Calculated properties

non-crystalline AlN, reaction Al-N + H2O → Al-OH + H-N of one molecule with one Al-N bond, at one 1.86 Å bond picked for a low product, with the attacked Al bonded to 4 N, and the leaving N to 4 Al at angles of 94°, 101° and 139° to the bond, in the product by r2SCAN+rVV10 (remark: a learned potential made the glass; other bonds change too; the molecule falls apart with no barrier; the attacked bond doesn't fully break) → interatomic distance from the attacked Al center to the leaving-group N 1.96 Å, internuclear distance r between the attacked aluminum and the oxygen of the attacking molecule 1.93 Å, O–H distance (O from the molecule, H the transferred atom) 3.44 Å, N(leaving)–H(transferred) distance 1.03 Å